## lacunar spinel V4GeSe8(001) slab, 5.0-Å-thick slab
LDA+SOC results
electronic DOS in a window of about ±0.2 eV centered on the Fermi energy: 0.775 states/eV per atom
maximum spin magnetic moment on a single atom: 0.629 μB
magnitude of the largest atomic orbital magnetic moment: 0.009 μB

## Pt3 Rh1(11-20) slab (R-3m), 8.2-Å-thick slab
mBEEF results
electronic DOS in a window of about ±0.2 eV centered on the Fermi energy: 1.752 states/eV per atom

## Au1 In1 Ni1 Sn1(010) slab (C2/m), 10.3-Å-thick slab
vdW-DF-cx results
electronic DOS in a window of about ±0.2 eV centered on the Fermi energy: 0.541 states/eV per atom

## Mo1 Pt4 W1(110) slab (P4/mmm), 3.9-Å-thick slab
rev-vdW-DF2 results
electronic DOS in a window of about ±0.2 eV centered on the Fermi energy: 1.127 states/eV per atom

## SrCuBi (R3m)
r2SCAN+SOC results
electronic DOS in a window of about ±0.2 eV centered on the Fermi energy: 0.141 states/eV per atom

## RuIr (I41/amd), (110) surface, 8.1 Å film
DFT-LDA results
electronic DOS in a window of about ±0.2 eV centered on the Fermi energy: 1.253 states/eV per atom

## Al6 Cu1 La2 Si4(10-11) slab (R-3m), 7.2-Å-thick slab
WC results
electronic DOS in a window of about ±0.2 eV centered on the Fermi energy: 0.360 states/eV per atom

## Ge1 Ni3 Si2 Ti3(10-10) slab (P-62m), 10.5-Å-thick slab
GGA-PBEsol results
electronic DOS in a window of about ±0.2 eV centered on the Fermi energy: 0.764 states/eV per atom

## Co1 Rh3 Ru3(11-20) slab (R3m), 5.3-Å-thick slab
SOGGA results
electronic DOS in a window of about ±0.2 eV centered on the Fermi energy: 1.504 states/eV per atom
spin polarization ratio near the Fermi energy: -10.76 %
maximum spin magnetic moment on a single atom: 1.954 μB

## ZrPd2Cu (I4/mmm), (100) surface, 5.9 Å film
r2SCAN+rVV10 results
electronic DOS in a window of about ±0.2 eV centered on the Fermi energy: 1.054 states/eV per atom

## In1 Mg2 N1(11-20) slab (R-3m), 8.0-Å-thick slab
r²SCAN results
remark: doubtful
electronic DOS in a window of about ±0.2 eV centered on the Fermi energy: 0.168 states/eV per atom

## Fe3 Mn1(110) slab (P4/mmm), 7.8-Å-thick slab
GGA-PBEsol results
electronic DOS in a window of about ±0.2 eV centered on the Fermi energy: 1.179 states/eV per atom
spin polarization ratio near the Fermi energy: 18.57 %
maximum spin magnetic moment on a single atom: 2.467 μB

## Al1 La1 Mg1 Pd2 (P4/nmm)
DFT-LDA results
electronic DOS in a window of about ±0.2 eV centered on the Fermi energy: 0.623 states/eV per atom

## Ag1 Au2(100) slab (Cmcm), 6.1-Å-thick slab
GGA-PBEsol results
remark: doubtful
electronic DOS in a window of about ±0.2 eV centered on the Fermi energy: 0.352 states/eV per atom

## Al2 Cr1 Ir1(110) slab (Fm-3m), 6.4-Å-thick slab
r²SCAN results
electronic DOS in a window of about ±0.2 eV centered on the Fermi energy: 0.464 states/eV per atom
maximum spin magnetic moment on a single atom: 3.737 μB

## Fe1 Ir5(010) slab (Cm), 6.8-Å-thick slab
DFT-LDA results
electronic DOS in a window of about ±0.2 eV centered on the Fermi energy: 1.428 states/eV per atom
spin polarization ratio near the Fermi energy: 5.32 %
maximum spin magnetic moment on a single atom: 2.933 μB

## Cu1 Hf1 Ti1(110) slab (P4/nmm), 10.8-Å-thick slab
HISS results
electronic DOS in a window of about ±0.2 eV centered on the Fermi energy: 0.670 states/eV per atom

## N5 Ta4, thin (100)-oriented layer, ca. 14 Å thick, outermost nitrogen exchanged for carbon
DFT-LDA results
electronic DOS in a window of about ±0.2 eV centered on the Fermi energy: 0.293 states/eV per atom

## Cu2 Nb1(100) slab (I4/mmm), 5.4-Å-thick slab
DFT-LDA results
electronic DOS in a window of about ±0.2 eV centered on the Fermi energy: 1.369 states/eV per atom

## Bi3 Te4 (R-3m), nanosheet, 1L nanosheet
rev-vdW-DF2 results
electronic DOS in a window of about ±0.2 eV centered on the Fermi energy: 0.484 states/eV per atom

## Cu9 Ni1 Pt2(0001) slab (P-3m1), 18.8-Å-thick slab
HSE results
electronic DOS in a window of about ±0.2 eV centered on the Fermi energy: 0.228 states/eV per atom

## Cu1 Ir1 Pd1 Ti1(110) slab (F-43m), 6.4-Å-thick slab
GGA-PBEsol results
electronic DOS in a window of about ±0.2 eV centered on the Fermi energy: 0.536 states/eV per atom

## Al1 Ba1 Mg1 Pt2(100) slab (I-4m2), 4.3-Å-thick slab
GGA-PBEsol results
remark: doubtful
electronic DOS in a window of about ±0.2 eV centered on the Fermi energy: 0.554 states/eV per atom

## MoRuIrO6 (P3m1)
HSE results
electronic DOS in a window of about ±0.2 eV centered on the Fermi energy: 0.168 states/eV per atom
spin polarization ratio near the Fermi energy: 24.77 %
maximum spin magnetic moment on a single atom: 1.410 μB

## Cu1 Ni5(11-20) slab (P-6m2), 7.4-Å-thick slab
GAM results
electronic DOS in a window of about ±0.2 eV centered on the Fermi energy: 1.662 states/eV per atom
spin polarization ratio near the Fermi energy: -81.56 %
maximum spin magnetic moment on a single atom: 0.776 μB

## As2 Sr1 Zn2 (I4/mmm)
GGA-PBEsol results
electronic DOS in a window of about ±0.2 eV centered on the Fermi energy: 0.029 states/eV per atom

## Fe1 Ge1 Y1 (I4/mmm)
HSE results
electronic DOS in a window of about ±0.2 eV centered on the Fermi energy: 0.450 states/eV per atom
spin polarization ratio near the Fermi energy: -43.20 %
maximum spin magnetic moment on a single atom: 2.344 μB

## Al1 Co1 Cu1 Ta1 (P4mm)
HSE results
electronic DOS in a window of about ±0.2 eV centered on the Fermi energy: 0.440 states/eV per atom
mean carrier speed at the Fermi energy: 4.991 10⁵ m/s

## Ag1 Ba1 Si1(11-20) slab (P6_3/mmc), 4.4-Å-thick slab
DFT-LDA results
electronic DOS in a window of about ±0.2 eV centered on the Fermi energy: 1.165 states/eV per atom

## Cr4 Mo1(100) slab (I4/m), 16.1-Å-thick slab
r²SCAN results
electronic DOS in a window of about ±0.2 eV centered on the Fermi energy: 0.789 states/eV per atom

## BaSbAs (P21/m), (010) surface, 6.4 Å film
GGA-PBEsol results
remark: doubtful
electronic DOS in a window of about ±0.2 eV centered on the Fermi energy: 0.640 states/eV per atom

## Al1 Pt2 Si1 Zn4(11-20) slab (P-6m2), 10.4-Å-thick slab
r²SCAN results
electronic DOS in a window of about ±0.2 eV centered on the Fermi energy: 0.238 states/eV per atom